rev-vdW-DF2//r²SCAN+rVV10 predicts that the reaction Hf(Me2amd)* + F* + H(Me2amd)(g) → Hf(Me2amd)2* + HF(g) (Me2amd = N,N'-dimethylacetamidinate) at a top Hf atom (originally bonded to 5 F and 1 O) on amorphous HfO2 (6.7 F nm⁻²) (in-plane supercell area: 1.19 nm2) (remark: not checked against measurements; a state may be metastable; crowded by its periodic images; one patch of a glass that a learned potential made; the surface is metastable, as it has a lower form) has a ΔE of ligand uptake of 0.31 eV. r2SCAN gives the W_In-v_In complex in Ga1 In1 O4 Zn1 (P2/m) (cation-ordered phase, lowest-total-energy configuration at each defect charge) (remark: the supercell may bias an open shell's anisotropy; not checked against measurements) a rate of change of the formation energy with equibiaxial tensile strain in (001), charge +1, Fermi level at the top of the valence band of 211 meV/% and a strain sensitivity of the charged-state formation energy at the VBM, q = +1, uniaxial tensile stress along [100], signed per unit tensile strain of 48 meV/%. rev-vdW-DF2//r²SCAN+rVV10 predicts that initially clean Si(100)-p(2×2) with buckled dimers after adsorption of 6.8 Br atoms per nm² (in-plane supercell area: 1.18 nm2) (remark: r2SCAN+rVV10 missed its lab check on level shifts) has an E_vac(modified) − E_vac(unmodified), each relative to the potential deep in the slab of 0.44 eV. ωB97M-V/C-PCM//B3LYP-D4 with no outer waters and a literature proton hydration energy gives the aqueous equilibrium [WO(OH)2(H2O)3]⁺ ⇌ [WO(OH)3(H2O)2] + H⁺ (remark: the same calculation in ωB97M-V/SMD missed its lab check) a pKa (25 °C) of -5.4. transition-state theory on HSE06-D3(BJ)//r²SCAN+rVV10 predicts that H2 adsorbed on methylated amorphous SiO2 (a model of SiOCH), with 2.8 Si-CH3 and 1.4 OH per nm², carrying the product of O-H* + Ru(EtCp)(dmpd) → O-Ru(EtCp)* + Hdmpd (1.45 nm² periodic slab model) (remark: not checked against measurements; one patch of a glass that a learned potential made; the precursor's own reaction is doubtful; the slab may have a lower form) has an activation energy for molecular desorption from the Arrhenius equation at 250 °C of 0.43 eV, a log10 of the rate coefficient for molecular desorption in s⁻¹ at 150 °C of 10.1, a log10 of the rate coefficient for molecular desorption in s⁻¹ at 250 °C of 11.1, a log10 of the rate coefficient for molecular desorption in s⁻¹ at 350 °C of 11.8 and a log10 of the rate coefficient for molecular desorption in s⁻¹ at 450 °C of 12.3. r²SCAN ΔSCF on r²SCAN+rVV10 geometries predicts that an O atom (bonded to C and Si, and to Ru of the surface; one of 2 alike) of intact adsorbed Si(OEt)4 on O-precovered Ru(0001) (0.25 ML, hcp sites, 2×2) (adsorption density 0.99 nm⁻²) (remark: not checked against measurements) has a core-level O 1s binding-energy shift (relative to O bonded to C and Si in gaseous Si(OEt)4, after adding the adsorbate-free surface's work function) of 0.09 eV, an initial-state part of the O 1s shift (relative to O bonded to C and Si in gaseous Si(OEt)4, after adding the adsorbate-free surface's work function) of 2.25 eV and a final-state (screening) part of the O 1s shift (relative to O bonded to C and Si in gaseous Si(OEt)4, after adding the adsorbate-free surface's work function) of -2.16 eV. r²SCAN+rVV10 on rescaled rev-vdW-DF2 geometries predicts that Br replacing one Si atom at a depth of 3.1 Å in Ni-terminated δ-Ni2Si(100) (axes chosen so that b < a < c) (remark: the same calculation in rev-vdW-DF2 missed its lab check on pure metals; the clean slab may be magnetic) has a substitution energy of Br for Si (Br referenced to gas-phase HBr minus ½ H2, Si to solid Si) of 4.56 eV.